Simulation summary

Task: estimate the r²SCAN result for lithium rhodate(IV) (Li2RhO3) (C2/m) (remark: the magnetic order is undecided).
Answer: total magnetic moment per atom 0.2 Bohr magnetons per atom

Task: estimate the r²SCAN result for ordered Hf0.5Ti0.5O2 (P2_12_12).
Answer: calculated density 7.15 g/cm^3, energy above the lowest-energy combination of other phases 44 meV/atom and cohesive energy Ec 7.25 eV atom⁻¹
When Hf0.5Ti0.5O2 (Pbcn) is measured, the density is 7.21 g/cm³.

Task: estimate the r²SCAN result for ZrGeTe3 (R-3).
Answer: calculated density 5.81 g/cm^3, energy above the lowest-energy combination of other phases 149 meV/atom and cohesive energy Ec 3.80 eV atom⁻¹

Task: estimate the r²SCAN result for the (121) surface of Y3Cu4Ge4 (Immm).
Answer: surface energy per unit area 1.3 J m-2

Q: What does AMSET in r²SCAN with spin-orbit coupling give for Sr5Au2O8 (I4/mmm) (temperature: 300, carriers: electrons, doping: 19)?
A: The AMSET electron drift mobility at T = 300 K is 20 cm2/V·s, the AMSET thermopower at n = 10¹⁹ cm⁻³ and T = 300 K is -227 uV/K and the maximum n-type power factor at 300 K (AMSET) is 5.1 μW/(cm K²).

Task: estimate the r²SCAN result for Va_O^{×} in strontium orthostannate (Sr2SnO4) (Cmce).
Answer: vacancy-induced Δμ_tot 0.00 μ_B

Task: estimate the r²SCAN result for Be2SnGeAs4 (I-4).
Answer: G 51 GPa and Young's modulus (Y) 125 GPa

Q: What does r²SCAN+rVV10 give for Mg2CdSe3 (I-4m2)?
A: The G is 16 GPa and the Young's modulus (Y) is 44 GPa.

Task: estimate the HSE06 result for Cu3Hg2In3Te8 (P-4).
Answer: theoretical VBM–CBM gap 0.7 eV

Task: estimate the r²SCANh result for SrIn2As2 (P6_3/mmc).
Answer: theoretical VBM–CBM gap 0.4 eV

Task: estimate the r²SCAN result for Sr2Ge2Se5 (P2_1/c).
Answer: formation energy from the elements -1.2 eV atom⁻¹

Q: What does r²SCAN give for CuAu6Zn2 (P4_2/mnm)?
A: The G is 21 GPa and the Young's modulus (Y) is 61 GPa.

Q: What does HSE06 give for Sr5Ge2N6 (C2/c)?
A: The theoretical direct band gap is 2.63 eV and the theoretical band gap in the presence of spin-orbit coupling is 2.51 eV.

Task: estimate the HSE06+MBD-FI (on r²SCAN+D4's structures) result for 1T-platinum ditelluride (scheme: MBD-FI, parts: layers).
Answer: HSE06+MBD-FI exfoliation energy 27.8 meV/Å^2

Task: estimate the HSE06, as a correction to r²SCAN+rVV10 result for the (21-3) surface of BaGa2GeS6 (P1) (remark: from the mean of two faces 0.4 eV apart; a learned potential puts a cut that couldn't be used 0.18 J/m² lower).
Answer: HSE06 ionization potential of the most stable surface 7.01 eV and depth of the HSE06 conduction band minimum below the vacuum level 3.33 eV

Q: What does G0W0 from r²SCAN give for monoclinic gallium oxide?
A: The quasi-particle gap from single-shot GW is 4.93 eV.
As measured, it has a band gap of 4.98 eV.